r2SCAN on r2SCAN+rVV10 geometries gives the reaction In-O + HBr → In-Br + H-O of one molecule with one In-O bond in amorphous InGaZnO4 (at one 2.07 Å bond picked for a low product, with the attacked In bonded to 6 O, and the leaving O to 1 Ga and 2 In at angles of 98° and 159° to the bond) (remark: the same calculation in r2SCAN+rVV10 missed its lab check on reaction energies; a learned potential made the glass; other bonds change too; the search is unsure in glasses with a metal; the molecule falls apart with no barrier) an energy of reaction from the separated gas molecule and glass, negative when energetically favored of 0.14 eV.
PBEsol on r2SCAN geometries predicts that an added Y atom in a-TiO2 (total charge +3, sample mean over the set of cells) (remark: not checked against measurements; a learned potential made the glass; a lower path may be missing) has an activation barrier for moving 10 Å from the ground-state site of 3.01 eV.
r2SCAN gives Y on Hf's site next to a vacancy of O in monoclinic HfO2 in P21/c (charge +1, on the O site with 3 Hf at 2.04 to 2.14 Å) a q_Bader(O) for one atom 4.5 Å from the defect center of -1.33 e, a q_Bader(O) for one atom 4.7 Å from the defect center of -1.36 e, a q_Bader(O) for one atom 5.1 Å from the defect center of -1.33 e and a q_Bader(Hf) for one atom 5.2 Å from the defect center of 2.65 e.
PBEsol ΔSCF on r2SCAN+rVV10 geometries gives a surface Ti atom (bonded to H and 5 N; 0.1 Å above the adsorbate-free surface's top heavy atom) beside the adsorbed product of the step H2S → SH* + H* (H2S dissociates at a bond to H) on clean TiN(100) slab (surface concentration Γ = 0.86 nm⁻²) (remark: its lab check passed, but had no case like this; the product may have lower forms) a binding energy offset of the titanium 2p3/2 photoemission peak from the substrate's own peak of 0.13 eV.
r2SCAN predicts that the Cu_Ga–Si_Ga pair in AsGa (global-minimum configuration found for each charge state) has a relaxation volume in charge state -1 with the Fermi level at the valence band maximum of -8.7 Å^3, a relaxation volume of the defect with charge -1, electron chemical potential at the CBM of -26.4 Å^3, a lower bound over defect orientations of the formation energy change per unit tensile biaxial strain in the (001) plane, charge -1, Fermi level at VBM of 42 meV/%, a largest (most positive) strain derivative of the formation energy among defect orientations, (001) biaxial tension, charge state -1, Fermi level at the valence band maximum of 46 meV/%, a dE_f/dε for uniaxial stress ∥ [110] (ε > 0 in tension, q = -1, E_F = E_VBM, min. over orientations) of 21 meV/% and a strain coefficient of the formation energy (tension positive) for uniaxial loading along [110] with free lateral relaxation, most positive over orientations, charge -1, Fermi level at E_V of 23 meV/%.
ωB97M-V/SMD//B3LYP-D4 gives the aqueous oxidation of the Si-Si bond of SiF-Si at a corner of a ten-atom cage cut from silicon and capped with H, as on a (111) face (a cluster model of silicon) by H2O2 with HF (3 further explicit waters, etchant at 1 mol/L, its parts already together, multistep oxidation) (remark: this method missed its lab check; a structure keeps a stray imaginary mode) a relative Gibbs energy of the intermediate adduct (25 °C, separated reactants taken as zero) of 71.1 kJ/mol.
ωB97M-V/SMD//B3LYP-D4 gives the transition state in the aqueous cleavage of the Ge-Ge bond of GeH2(GeH3)-GeH3 (a cluster model of germanium) by water (no further explicit waters, etchant at 1 mol/L, direct path with no adduct; at this point: Ge-O forms, Ge-Ge breaks and H transfer) a Ge(central)–Ge(leaving) Wiberg index of 0.36, an intrinsic atomic orbital partial charge on the central germanium atom of 0.55 e, an IAO charge on the leaving Ge of -0.25 e and a Wiberg bond index (WBI) for the incipient Ge–O bond of 0.41.
PBE0-D3(BJ)/SMD//B3LYP-D4 gives the aqueous cleavage of the Si-C bond of SiF3-CH2Cl (a cluster model of a low-k film, as made or after a plasma) by HF2⁻ (3 additional explicit water molecules, 1 M etchant, associative mechanism) (remark: this method missed its lab check) an activation free energy at 25 °C (largest rise from the reactants or any earlier minimum) of 92.0 kJ/mol and a log10(k_Eyring/s⁻¹) per bond at 25 °C with 1 mol/L etchant of -3.3.
HSE06 on r2SCAN geometries predicts that a Ga atom (bonded to 4 O; 2.88 Å from the defect) at an O vacancy (charge +2; the missing O was bonded to 2 In and 1 Ga; nearest metals In at 2.2 Å, In at 2.2 Å, Ga at 2.9 Å, In at 3.1 Å and Ga at 3.2 Å) in amorphous In-Ga oxide (In:Ga = 2:1) (remark: such values missed their lab check; a learned potential made the glass) has a gallium-71 quadrupolar coupling C_Q of -14.4 MHz.
ωB97M-V/C-PCM//B3LYP-D4 gives aqueous hydrolysis of the Si-O bond joining Si(C2H5)(CH3)2 and OSiH3 in a silylated-oxide or low-k-film cluster model, with water as the only reagent (3 additional explicit water molecules, pure water, direct pathway without an adduct) (remark: this method missed its lab check) an activation free energy at 25 °C (largest rise from the reactants or any earlier minimum) of 157.9 kJ/mol and a decadic logarithm of the Eyring–Polanyi rate per bond in s⁻¹ at 25 °C in neat water of -14.9.
r2SCAN predicts that an O atom (neighbours In at 2.05 Å (which has 5 O), In at 2.09 Å (5 O), In at 2.18 Å (5 O); 2.56 Å from the defect) at an O vacancy holding one H (charge +1; as H on metal; the missing O was bonded to 3 In and 1 Ga; nearest metals Ga at 1.8 Å, In at 2.2 Å, In at 2.5 Å, In at 2.8 Å and In at 3.6 Å) in non-crystalline In–Ga–Zn oxide with [In]:[Ga]:[Zn] = 10:1:1 (remark: not checked against measurements; a learned potential made the glass; the structure isn't a minimum in HSE06; without the cell's charged background, about 0.2 eV higher per unit of positive charge; with the core hole its sign may differ) has an O 1s binding energy shift in the initial-state approximation, relative to the O mean in the pristine film of 0.15 eV and an initial-state oxygen 1s core-electron binding energy minus that of the same atom without the defect of 0.32 eV.
optB86b-vdW on r2SCAN geometries predicts that the point defect Au_Ta in NTa in P-6m2 (remark: not checked against measurements) has an Au impurity formation energy, referenced to bulk Au and bulk Ta of 5.59 eV.
rev-vdW-DF2 predicts that the band of the O-C stretch of CH3 bonded to O (mixed with the Si-O stretch of O bonded to Hf and Si; 2 modes per cell) at the reacting site after the step O-H* + O-Hf(OMe)3* → (O)2Hf(OMe)2* + MeOH (earlier: Hf(OMe)4 monomer binds at O-H and loses OMe as MeOH) on amorphous SiO2 with 4.1 OH per nm² (1.5 nm² cell) (remark: one small patch, and a learned potential made the glass; the product may have lower forms) has an average bond length for the stretching mode of 1.414 Å.
TASK on r2SCAN geometries gives InAlP2 in space group P-4m2 doped to 3.4×10²⁰ cm⁻³ with Se on the P sublattice (1.56% of sites) (long-range-ordered alloy, regularly spaced neutral dopants, constrained to the pristine r2SCAN cell, no SO coupling) (remark: not checked against measurements) an energy of the conduction-band valley at fractional position 0.21 along the Γ→Z line relative to the conduction-band minimum, undoped host of 0.109 eV, a change on doping in the energy of the conduction valley at 0.21 of the way from Γ to Z relative to the band edge of 0.004 eV, an energy of the R conduction valley above the CBM, undoped host of 0.103 eV and a variation with doping of E_c,R − E_CBM of 0.008 eV.
r2SCAN gives an In atom (with a share of the trapped electrons; neighbours O at 2.11, 2.19, 2.26 and 2.57 Å; nearest metal Zn at 2.57 Å; 1.8 Å from the defect) at an O vacancy holding one H (charge -1; as H on metal; the missing O was bonded to 1 In and 2 Zn; nearest metals Zn at 1.2 Å, In at 1.8 Å, Zn at 2.0 Å, Zn at 3.2 Å and Zn at 3.3 Å) in non-crystalline In–Ga–Zn oxide with [In]:[Ga]:[Zn] = 2:1:3 (remark: a learned potential made the glass; it may ionize in a larger cell; metals trap two of the electrons, and in HSE06 such forms are almost never as stable as charge +1) a change in atomic-sphere s occupancy Δn_s (same atom, with the defect minus without) of 0.17.
HISS gives near-interface In_Si in a-SiO2/a-InGaZnO4 (model 2) (1.6 Å from interface 1 in a-SiO2, coordinated by 4 O) (remark: one site in one model; shallow levels aren't counted) a stable defect charge from VBM to CBM of amorphous InGaZnO4 of -1 e.
PBEsol on HSE06 geometries gives the Au_Si–Se_Si pair in Si (charge 0, spin 1/2, about Cs symmetry, nucleus: Si with 3 Si at 2.32 to 2.36 Å and 1 Au at 2.37 Å, 2.37 Å from the atom with the most spin, mean of 2 alike) (remark: not a gapped ground state in this method; sensitive to the k-mesh; the isotropic part lacks core polarization) a ²⁹Si isotropic hyperfine coupling constant of -64.5 MHz and a b(²⁹Si) (A∥ = a + 2b) of -15.0 MHz.
HSE06 predicts that a Ga dangling bond back-bonded to three N atoms near the interface of SiO2 on the polar faces of Al0.25Ga0.75N (0.6 Å into the Al0.25Ga0.75N from interface 1, the metal face, (0001), of Al0.25Ga0.75N against SiO2, total charge 0, reaction: among the atoms of Ga-H + H′2, a step that breaks Ga-H and H-H and forms Ga-O and H-H) (remark: one path at one site in one model; the H2 is bound to the site; not checked against measurements) has an E_rel of the initial state (ref. charge-neutral passivated site alone and free H2) of -0.26 eV.
HSE06 predicts that vacant O site near the boundary between non-crystalline La2O3 and non-crystalline SiO2 (6.0 Å from interface 1 in a-SiO2, coordinated by 2 Si) (remark: one site in one model) has a total spin moment in charge state -1 of 1 Bohr magnetons, a shortest Si–Si internuclear distance across the vacancy with defect charge q = -1 of 5.05 Å and a highest Hirshfeld atomic spin density, on Si, q = -1 of 0.66 Bohr magnetons.
HSE06 predicts that m-phase HfO2 (P21/c) containing strontium at 6.25% and tungsten at 6.25% of all cations (cell and ions relaxed to zero stress, single Hf28Sr2W2O64 SQS cell) (remark: not checked against measurements) has a calculated bandgap (counting any defect levels) of 3.93 eV.
transition-state theory on r2SCAN+rVV10 gives the reaction SiH4 → SiH3* + H* (dissociative adsorption) on bare α-Al2O3(0001) (1.37 nm² supercell) (remark: this method missed its lab check on barriers; other bonds change too) a log10 of the barrier-crossing rate in s⁻¹ per vacant site from the gas phase at 100 °C and 1 Torr of 4.4, a log10 of the barrier-crossing rate in s⁻¹ per vacant site from the gas phase at 200 °C and 1 Torr of 3.9, a log10 of the barrier-crossing rate in s⁻¹ per vacant site from the gas phase at 300 °C and 1 Torr of 3.5, a log10 of the barrier-crossing rate in s⁻¹ per vacant site from the gas phase at 400 °C and 1 Torr of 3.3, a common logarithm of the rate coefficient in s⁻¹ for reaction from the adsorbed state at T = 100 °C of 7.5 and a common logarithm of the rate coefficient in s⁻¹ for reaction from the adsorbed state at T = 200 °C of 8.4.
HSE06 on r2SCAN geometries predicts that an O atom (bonded to 2 Ga; to 3 Ga without the defect; 2.64 Å from the defect) at an O vacancy holding one H (charge -1; as H on metal; the missing O was bonded to 2 In and 2 Ga; nearest metals Ga at 2.3 Å, In at 2.3 Å, Ga at 2.5 Å, In at 2.7 Å and Ga at 2.8 Å) in amorphous In-Ga oxide (In:Ga = 1:1) (remark: such values missed their lab check; a learned potential made the glass; it may ionize in a larger cell; metals trap two of the electrons, and in HSE06 such forms are almost never as stable as charge +1) has a ¹⁷O QCC (C_Q) of 6.08 MHz.
HSE06 on r2SCAN geometries gives AlN (hexagonal, P63mc) with 2.78% As occupancy on the N site (1.3×10²¹ cm⁻³) (periodically repeated neutral dopants, lattice constants fixed at the undoped r2SCAN values, no SOC) (remark: not checked against measurements) a host-band free-carrier density normalised to the dopant density of 0.00, a calculated energy gap of the pure host crystal of 5.582 eV and a calculated occupied–unoccupied gap of the doped cell on the sampled k-grid of 4.362 eV.
ωB97M-V/SMD//B3LYP-D4 with no outer waters predicts that aqueous [Mg(C2HO4)(H2O)4]⁺ (octahedral, singlet, ligand bound by 2 carboxyl O, protonated at carboxyl O; ligand, in any protonation state: oxalate) has an IAO net charge q(Mg) of 1.66 e, an oxalate ligand IAO charge of -0.88 e, an IAO group charge averaged over the water ligands of 0.06 e and a q_IAO(most positive H) of 0.444 e.
transition-state theory on RPBE with r2SCAN+rVV10's prefactor gives a single Nb adatom at an A step (with a square microfacet) of Ir(111) (remark: the same calculation in r2SCAN+rVV10 missed its lab check on barriers; the prefactor is assumed, and may be tenfold off) a step-down rate per path via exchange with a step-edge atom at 25 °C of 180 s⁻¹, a step-down rate per path via exchange with a step-edge atom at 100 °C of 21000 s⁻¹, a step-down rate per path via exchange with a step-edge atom at 250 °C of 4.6e+06 s⁻¹ and a step-down rate per path via exchange with a step-edge atom at 400 °C of 9.2e+07 s⁻¹.
LAK on r2SCAN geometries gives an O atom (bonded to 1 In and 2 Ga; 2.76 Å from the defect) at an O vacancy holding one H (charge +1; as H on metal; the missing O was bonded to 1 In, 1 Ga and 2 Zn; nearest metals Zn at 1.9 Å, Zn at 1.9 Å, In at 2.2 Å, Ga at 2.5 Å and Ga at 3.6 Å) in non-crystalline In–Ga–Zn oxide with [In]:[Ga]:[Zn] = 1:4:1 (remark: such values missed their lab check; a learned potential made the glass) a ¹⁷O QCC (C_Q) of 5.29 MHz.
rev-vdW-DF2 predicts that CH3CHCH2NCH3 adsorbed on Al/Cu-terminated θ-CuAl2 (101) slab (remark: this method missed its lab check; the surface itself rearranges) has a formation energy w.r.t. CH4(g) + NH3(g) + H2(g) of 2.73 eV.
PBEsol predicts that polar orthorhombic (Pca21) Hf0.75Zr0.25O2 with Gd on 6.25% of the cation sites and compensating vacancies on 1.56% of the O sites (zero stress, one Hf23Zr7Gd2O63 SQS supercell, coherent switching path through the t-phase) (remark: the same calculation in r2SCAN+rVV10 missed its lab check; the tetragonal structure is distorted; real films switch at far lower fields) has an intrinsic coercive field from max. dE/dP along the path, forward switching of 13.5 MV/cm and a homogeneous-switching coercive field from the path's steepest slope, backward of 9.5 MV/cm.
r2SCAN gives an In atom (bonded to 6 O; 3.50 Å from the defect) at an O vacancy (charge +2; the missing O was bonded to 3 In and 1 Zn; nearest metals In at 2.2 Å, In at 2.3 Å, Zn at 2.7 Å, In at 2.7 Å and In at 3.4 Å) in amorphous In-Zn oxide (In:Zn = 5:1) (remark: such values missed their lab check, which had only other elements; a learned potential made the glass) a ¹¹⁵In NMR quadrupolar coupling parameter C_Q of -81 MHz and an electric-field-gradient (EFG) asymmetry η of 0.89.
r2SCAN gives an In atom (bonded to 5 O at 2.10 to 2.18 Å) in amorphous InZnO_x (In/Zn = 1/2) (defect-free quenched configuration #4) (remark: such values missed their lab check, which had only other elements; a learned potential made the glass) a ¹¹⁵In NMR quadrupolar coupling parameter C_Q of 232 MHz and an electric-field-gradient (EFG) asymmetry η of 0.38.
ωB97M-V/SMD//B3LYP-D4 with 12 explicit outer waters predicts that aqueous [WOF2(OH)2]⁻ (trigonal bipyramidal, doublet) has a combined IAO charge of all outer-sphere H2O molecules of -0.20 e.
r2SCAN+rVV10 predicts that the reaction Ga-O + H2 → Ga-H + H-O of one molecule with one Ga-O bond in amorphous phase of Ga2O3 (single reaction site chosen for low E_TS and low E_product, 1.78 Å bond, first shell of attacked Ga: 4 O, of leaving O: 2 Ga, θ(Ga–O–Ga) = 140°) (remark: this method missed its lab check on reaction energies; a learned potential made the glass; other bonds change too; the search is unsure in glasses with a metal; reducing the cations instead may be far more favourable; the attacked bond doesn't fully break) has an energy of reaction from the separated gas molecule and glass, negative when energetically favored of -0.66 eV.